First-principles data

InAlSb2 (I-42d) by r2SCAN+rVV10 => mean coefficient of linear thermal expansion at 1000 K 5.6 ×10⁻⁶ K⁻¹, mean coefficient of linear thermal expansion at 1300 K 5.6 ×10⁻⁶ K⁻¹
schafarzikite-type zinc antimonite by DFT-r2SCAN => mean coefficient of linear thermal expansion at 200 K 8.5 ×10⁻⁶ K⁻¹, mean coefficient of linear thermal expansion at room temperature 9.8 ×10⁻⁶ K⁻¹, mean coefficient of linear thermal expansion at 400 K 10.5 ×10⁻⁶ K⁻¹, mean coefficient of linear thermal expansion at 500 K 10.8 ×10⁻⁶ K⁻¹, mean coefficient of linear thermal expansion at 700 K 11.1 ×10⁻⁶ K⁻¹, mean coefficient of linear thermal expansion at 1000 K 11.3 ×10⁻⁶ K⁻¹